Simulation summary

Al2GeSe in I-42d, Se vacancy
functional: r2SCAN with HSE06 band edges
remark: further charges may be stable
transition level above valence band (+2/0): 0.62 eV
transition level below conduction band (+2/0): 1.19 eV
transition level above valence band (0/-2): 1.35 eV
transition level below conduction band (0/-2): 0.46 eV